First-principles data

compound & symmetry & case & functional & remark & result \\
\hline
MnGe$_2$O$_6$ & P4$_2$/mnm & temperature: 300 & r2SCAN meta-GGA & without scattering by spins & lattice thermal conductivity in its best direction at 300 K by the Boltzmann equation in r2SCAN 43.94 W/(m K); mean lattice thermal conductivity with one isotope of each element at 300 K by the Boltzmann equation in r2SCAN 37.23 W/(m K); lattice thermal conductivity along a at 300 K by the Boltzmann equation in r2SCAN 31.55 W/(m K); lattice thermal conductivity along b at 300 K by the Boltzmann equation in r2SCAN 31.55 W/(m K); lattice thermal conductivity along c at 300 K by the Boltzmann equation in r2SCAN 43.94 W/(m K) \\
ordered Mg$_{0.2}$Zn$_{0.8}$O & Cmc2$_1$ & - & DD-r²SCANH with spin-orbit coupling & - & excess of the least direct gap over the band gap by DD-r2SCANH 0.00 eV \\
K$_2$Ge$_2$S$_5$·H$_2$O & P1 & - & r2SCAN meta-GGA & - & shear modulus 6 GPa; Young's modulus 14 GPa \\
Ru$_2$ZrSc & Fm$\bar{3}$m & - & r2SCAN meta-GGA & - & volume 16.8 Å³/atom \\
MgSc$_4$P$_4$S & I4/mmm & - & r2SCAN meta-GGA & - & magnetic moment 0.00 μB/atom \\
Mg$_2$GeS$_3$ & P2$_1$/c & - & HSE06+D3 & - & theoretical least direct gap 1.28 eV; density 3.42 g/cm³; energy above competing phases 75 meV/atom \\
Sn$_2$BeZnCs$_4$Te$_8$ & Cc & temperature: 300 & Boltzmann equation in r²SCAN+rVV10 & - & mean lattice thermal conductivity at 300 K by the Boltzmann equation in r2SCAN 0.31 W/(m K); lattice thermal conductivity in its worst direction at 300 K by the Boltzmann equation in r2SCAN 0.19 W/(m K); ratio of the best direction's lattice thermal conductivity to the worst's at 300 K by the Boltzmann equation in r2SCAN 1.99; mean width of the phonons, as a share of their frequency, in r2SCAN with dispersion forces at 300 K 4.7 %; share of the lattice thermal conductivity that is tunnelling between modes in r2SCAN with dispersion forces at 300 K 40 % \\
Hg$_2$MgEr & Fm$\bar{3}$m & (331) face & DFT-LDA & - & work function 4.08 eV \\